{"compound": "clean Co(0001)", "system": "bis(ethylcyclopentadienyl)ruthenium adsorbed on a full inhibitor layer of acetic acid (bound by AcOH → C2H3O2* + ½ H2; 6.8 per nm²), less one molecule per cell,, 1.47 nm² cell", "method": "r2SCAN+rVV10", "d_min(H_molecule–O_inhibitor) [Å]": 2.40, "precursor Ru height above the top non-hydrogen atom of the undisturbed layer [Å]": 4.2, "net molecular charge in the adsorbed state (Bader partitioning) [e]": 0.00}
{"compound": "amorphous SiO₂ with 4.1×10¹⁴ OH/cm²", "system": "tricarbonyl(cycloheptatriene)molybdenum adsorbed on a full inhibitor layer of acetic acid (bound by AcOH + OH* → C2H3O2* + H2O; 3.4 per nm²), less one molecule per cell,, 1.45 nm² cell", "method": "r2SCAN+rVV10", "remark": "one patch of a glass that a learned potential made; the slab has a lower form", "d_min(H_molecule–O_inhibitor) [Å]": 2.36, "precursor Mo height above the top non-hydrogen atom of the undisturbed layer [Å]": 0.1, "net molecular charge in the adsorbed state (Bader partitioning) [e]": 0.00}
{"compound": "w-CoO(0001) with a bridging OH density of 5.7 × 10¹⁴ cm⁻² (Co native oxide model)", "system": "bis(ethylcyclopentadienyl)ruthenium adsorbed on a full inhibitor layer of acetic acid (bound by AcOH + OH* → C2H3O2* + H2O; 5.7 per nm²), less one molecule per cell,, 1.40 nm² cell", "method": "r2SCAN+rVV10", "d_min(H_molecule–O_inhibitor) [Å]": 2.41, "precursor Ru height above the top non-hydrogen atom of the undisturbed layer [Å]": 1.2, "net molecular charge in the adsorbed state (Bader partitioning) [e]": 0.02}
{"compound": "a-Si₃N₄ surface bearing 4.3 NH₂ groups and 4.3 NH groups per nm²", "system": "(2,4-dimethylpentadienyl)(ethylcyclopentadienyl)ruthenium adsorbed on a full inhibitor layer of acetylacetone (enol) (bound by Hacac + NH2* → C5H7O2* + NH3; 3.4 per nm²), less one molecule per cell,, 1.16 nm² cell", "method": "r2SCAN+rVV10", "remark": "crowded by its periodic images; one patch of a glass that a learned potential made; the slab has a lower form", "d_min(H_molecule–O_inhibitor) [Å]": 2.40, "precursor Ru height above the top non-hydrogen atom of the undisturbed layer [Å]": 1.1, "net molecular charge in the adsorbed state (Bader partitioning) [e]": 0.02}